At the r²SCAN level, a Zn atom (bonded to 4 O; 3.91 Å from the defect) at an O vacancy holding one H (charge -1; as H on metal; the missing O was bonded to 3 In and 1 Ga; nearest metals In at 1.6 Å, In at 1.8 Å, In at 2.2 Å, Zn at 3.5 Å and Ga at 3.6 Å) in amorphous InGaZnO₄ (a-InGaZnO₄) (remark: not checked against measurements; a learned potential made the glass; metals trap two of the electrons, and in HSE06 such forms are almost never as stable as charge +1; without the cell's charged background, about 0.2 eV higher per unit of positive charge; with the core hole its sign may differ) shows a Zn 1s binding energy shift in the initial-state approximation, relative to the Zn mean in the pristine film of -0.09 eV and a defect-induced initial-state shift in the Zn 1s binding energy of the same atom of -0.10 eV.